Computed values

r2SCAN gives Zr2Co3 [Immm, No. 71] a nearest neighbours (Co–Co) of 2.31 Å and a nearest neighbours (Zr–Co) of 2.71 Å.